Calculated properties

Within PBE, a sheet of NiI2 is found to have an ionisation energy of 5.29 eV. Within HSE06, a sheet of SnSiSSe3 (-1.2% biaxial strain in its plane) (remark: doubtful) is found to have an ionisation energy of 5.97 eV. Within r2SCAN, a 2D sheet of PbZrBr₆ (in-plane εxx = εyy = -3%) is found to have an ionisation energy of 7.17 eV. Within PBE+D3(BJ), a 2D sheet of GaTe is found to have an ionisation energy of 5.32 eV. Within LDA, a sheet of Zn2NBr (+2% biaxial strain in its plane) (remark: doubtful) is found to have an ionisation energy of 4.36 eV. Within HSE06, a 2D sheet of ordered SnS₀.₅Se₁.₅ (remark: doubtful: the cells may differ in a second way, such as a distortion that only some of them made, so their differences needn't come from the stated change) is found to have an ionisation energy of 6.73 eV. A 2D sheet of CrMoO₆ was studied in r²SCAN+SOC (remark: doubtful), where its ionisation energy equals 9.12 eV. A 2D sheet of PbBi₂Se₄ (in-plane uniaxial ε = +3%, ⊥ shortest lattice translation) was studied in PBEsol, where its ionisation energy equals 5.88 eV. Within PBEsol, a 2D sheet of ordered GeS₀.₅Se₀.₅ (in-plane εxx = εyy = +2%) is found to have an ionisation energy of 4.69 eV. A 2D sheet of ordered MoS₀.₅Se₁.₅ (in-plane εxx = εyy = +1.5%) was studied in HSE06@PBE (remark: doubtful), where its ionisation energy equals 5.47 eV. A 2D sheet of ZrSn₂PtSe₈ (in-plane εxx = εyy = +2.25%) was studied in r2SCAN, where its ionisation energy equals 6.21 eV. A 2D sheet of BiSbS₃ (in-plane εxx = εyy = +2.4%) was studied in PBE, where its ionisation energy equals 6.29 eV. A 2D sheet of Sb₂S₃ (ε = +4.8% along the shortest lattice translation, zero transverse strain) was studied in LDA, where its ionisation energy equals 5.85 eV. A 2D sheet of TiSn₂S₃Se₃ (uniaxial strain εxx = -0.5%, x ∥ shortest lattice vector) was studied in SCAN (remark: doubtful), where its ionisation energy equals 6.37 eV. Within PBE, a 2D sheet of Sb₃InSe₂Te₄ (in-plane uniaxial ε = +1.5%, ⊥ shortest lattice translation) (remark: doubtful) is found to have an ionisation energy of 4.97 eV. A sheet of SnPbSSe was studied in PBE (remark: doubtful), where its ionisation energy equals 3.77 eV.